| Formula | Space group | System | Method | Remark | Result | lab value |
|---|---|---|---|---|---|---|
| LiFe₂Si | Fm-3m | - | RPA@PBEsol | doubtful: it includes the strain energy of another functional's geometry | formation energy from the elements -0.08 eV per atom | - |
| BaTa₂As₂O₁₁ | R-3m | under biaxial strain of +2.4% in the (11-20) plane, other dimensions fixed | hybrid DFT (HSE06) | - | theoretical bandgap energy 4.29 eV | - |
| InGa₃PBi₃ | Amm2 | - | DFT-PBEsol | - | formation energy from the elements 0.07 eV per atom | - |
| ferroelectric orthorhombic HfO₂ | - | - | SCAN+rVV10 | - | formation energy from the elements -3.95 eV per atom | HfO2 (phase not stated): formation enthalpy = -1118 kJ/mol (298 K) |